First-principles data

Calculations on η-Ti₃N₂ with r2SCAN+rVV10, for the best-conducting or the mean polarisation yield a lowest plasmon energy ħω_p (highest-conductivity or averaged polarization) of 13.28 eV.
With PBEsol, for the best-conducting or the mean polarisation, we obtain for BaPtP (P213) (wavelength: 532, thickness: 10) (remark: above a zero of ε1 at 0.24 eV that is too damped to count) a lowest plasmon energy ħω_p (highest-conductivity or averaged polarization) of 12.07 eV.
With r2SCAN, for the best-conducting or the mean polarisation, we obtain for Nb₂SnB (P6₃/mmc) a lowest plasmon energy ħω_p (highest-conductivity or averaged polarization) of 19.09 eV.
Calculations on ZrCuP (Pnma) (wavelength: 633, thickness: 10) with PBEsol, for the best-conducting or the mean polarisation (remark: above a zero of ε1 at 1.06 eV that is too damped to count) yield a lowest plasmon energy ħω_p (highest-conductivity or averaged polarization) of 18.87 eV.
With r2SCAN, for the best-conducting or the mean polarisation, we obtain for Y₄PtZn₃ (Im-3m) a lowest plasmon energy ħω_p (highest-conductivity or averaged polarization) of 12.80 eV.
Calculations on K3Tl5Cu12Te16 (P4/mmm) (wavelength: 555, thickness: 200) with PBEsol, for the best-conducting or the mean polarisation yield a lowest plasmon energy ħω_p (highest-conductivity or averaged polarization) of 1.72 eV.
With r2SCAN, for the best-conducting or the mean polarisation, we obtain for SrCdBi₂ (I4/mmm) a lowest plasmon energy ħω_p (highest-conductivity or averaged polarization) of 11.73 eV.
Calculations on NbN (Fm-3m) with r2SCAN, for the best-conducting or the mean polarisation yield a lowest plasmon energy ħω_p (highest-conductivity or averaged polarization) of 16.24 eV.